Within LDA, the (001) surface of CaSnF6 [Fm-3m] (8.4 Å film) is found to have an electron affinity of 4.64 eV.
Within r²SCAN-L, the (001) surface of Ra2GeO4 [I4/mmm] (13.3 Å film) is found to have an electron affinity of 0.69 eV.
A free-standing 2D crystal of Hf2Zr2SnS10 [C2/m, #12] (thickness 1 layer) was studied in HSE06+D3(BJ), where its electron affinity equals 5.31 eV.
Within HSE, the (010) surface of LaBiO2Se [P21/m] (8.1 Å film) is found to have an electron affinity of 1.70 eV.
Within HSE, the (010) surface plane of laurionite-type BaHOCl (thickness t = 11.9 Å) is found to have an electron affinity of 0.94 eV.
Within r²SCAN, a free-standing 2D crystal of MoTe2 is found to have an electron affinity of 3.93 eV.
The (100) surface plane of ordered Mg0.5Hg0.5S [Pna21, #33] (thickness t = 10.6 Å) was studied in HSE, where its electron affinity equals 4.01 eV.
Within vdW-DF2, the (100) surface of Si2CSn [Fmm2] (16.5 Å film) is found to have an electron affinity of 4.19 eV.
Within GGA-PBEsol, the neutral V_Te defect (3-fold site) in a sheet of Sb2Te5 (35-site supercell) is found to have an electron affinity of 4.33 eV.
Within TASK, the (010) surface plane of beta-RbSiH3 (thickness t = 13.4 Å) is found to have an electron affinity of 0.53 eV.
Within LDA, a neutral Pd-on-Se antisite (3-fold site) in a sheet of Pd2Se3 (20-atom cell) (remark: doubtful) is found to have an electron affinity of 4.88 eV.
Within GGA-PBEsol, the (010) surface of Ag2CdGeSe3Te [Cm] (12.6 Å film) is found to have an electron affinity of 4.75 eV.
Within r²SCAN, the (11-20) surface plane of ZnInAsTe [R3m, #160] (thickness t = 10.7 Å) is found to have an electron affinity of 4.12 eV.
The (110) surface plane of Y3CuO6 [P-1, #2] (thickness t = 11.5 Å) was studied in HSE, where its electron affinity equals 4.31 eV.
A free-standing 2D crystal of Bi3InSb2Te9 [Cm, #8] (thickness 1 layer) was studied in HSE06+D3(BJ) (remark: doubtful), where its electron affinity equals 4.44 eV.
Within r²SCAN, the (010) surface plane of PbTiO3 [C2/m, #12] (thickness t = 3.8 Å) is found to have an electron affinity of 2.45 eV.